Calculated properties

- Ba2Zn11Mn2As2Te6Se6 in P-4m2, No. 115: HSE06 theoretical lowest direct bandgap 1.39 eV, theoretical E_g^SOC 1.25 eV
- Ag2(NO3)F in P-6m2, No. 187: HSE06 theoretical lowest direct bandgap 1.20 eV